Calculated properties

NbGa3B2 (Amm2); DFT (r2SCAN); formation energy -0.33 eV/atom
FeCr2O4 (I41/amd); r2SCAN+U+rVV10; shear modulus 69 GPa; Young's modulus 186 GPa; vs lab value: FeCr2O4 (chromite, spinel, Fd-3m): shear modulus = 104.9 GPa (single crystal, 298 K)
FeSeF₇ (P-3m1); r2SCAN+U+rVV10 (remark: the magnetic order is undecided); largest atomic moment 4.01 μB; magnetisation 0.15 T; lead of parallel spins over the best other order -61 meV per magnetic atom
Co₂CuGe₃ (Pnma); DFT (r2SCAN); volume 13.5 Å³/atom
Co₃Ni₂₄Ge₅ (Pm-3m); DFT (r2SCAN); shear modulus 94 GPa; Young's modulus 245 GPa
Mn₂SnGe (P2₁/m); DFT (r2SCAN); density 6.95 g/cm³; energy above competing phases 59 meV/atom; cohesive energy 3.48 eV/atom; states at Fermi level 0.43 per eV per atom
GeSbSe (P-3m1); r2SCAN+rVV10; density 5.43 g/cm³; energy above competing phases 64 meV/atom; cohesive energy 3.28 eV/atom; states at Fermi level 0.02 per eV per atom
MnPd₂ (P4/mmm); DFT (r2SCAN); formation energy -0.41 eV/atom